Calculated properties

When trigonal CaLa3Al6Th2O18 (space group P321, trigonal) is calculated with r²SCAN+U, the net magnetization is 0.00 μB/atom.
When tetragonal LaV2CP2 (space group P4/mmm, tetragonal) is calculated with r²SCAN, the net magnetization is 0.00 μB/atom.
When cubic Co24Pt5 (space group I-43m, cubic) is calculated with r²SCAN, the net magnetization is 1.61 μB/atom.
When triclinic TlAl7W12O48 (space group P1, triclinic) is calculated with r²SCAN, the net magnetization is 0.00 μB/atom.